Simulation summary

Formula, Symmetry, System, Method, Remark, Energy of H2O's fragments side by side in r2SCAN [eV]
N8 Nb1 Ti7, #225, (100) facet, DFT (r2SCAN), "on the TiN side of (100), O next to Ti, H to N", -0.67
Au1 Nb3, #129, (001) facet, DFT (r2SCAN), "on (001), O next to Au, H to Au and Nb", 0.28
manganese mononitride, #194, (10-10) facet, DFT (r2SCAN), "on (10−10), O next to Mn, H to N", -1.33
Au1 Bi1 Nb6, #63, (010) facet, DFT (r2SCAN), "on (010), O next to Au, H to Au and Nb", 1.23
Co5 Ni3 Pt7, #65, (100) facet, DFT (r2SCAN), "on the first side of (100), next to Ni and Pt", -0.65
Ge1 Si3 Ti2, #38, (001) facet, DFT (r2SCAN), "on the Si side of (001), O next to Si, H to Si and Ti", -0.78
Ca3 Ge2 Ni2 Se3, #139, (001) facet, DFT (r2SCAN), "on the Ge side of (001), O next to Ge, H to Ni", -0.07
MgPt3TlSb, P63/mmc, (0001) surface, DFT (r2SCAN), "on the MgSb side of (0001), nearest to Mg and Pt", -0.10
Hg5 Rh12 Sc9, #65, (010) facet, DFT (r2SCAN), "on (010), O next to Hg, H to Rh", 1.14
Al1 N2 Zr3, #194, (10-10) facet, DFT (r2SCAN), "on (10−10), O next to Zr, H to Al and Zr", -2.06
Hf3 N6 Si2, #166, (0001) facet, DFT (r2SCAN), "on (0001), O next to Si, H to N", -1.73
Cu7 Ir1 Pd12 Pt12, #123, (111) facet, DFT (r2SCAN), "on the IrPd6Pt6Cu3 side of (111), O next to Ir, H to Cu, Pd and Pt", -0.47